{"compound": "Mn₂FeAl", "space_group": "Imm2, no. 44", "method": "r²SCAN+SOC", "magnetocrystalline anisotropy energy per unit volume [MJ/m³]": 0.32, "magnetocrystalline anisotropy energy [meV per magnetic atom]": 0.034}
{"compound": "V₂WPd", "space_group": "Cmmm, no. 65", "method": "r²SCAN+SOC", "magnetocrystalline anisotropy energy per unit volume [MJ/m³]": 0.34, "magnetocrystalline anisotropy energy [meV per magnetic atom]": 0.062}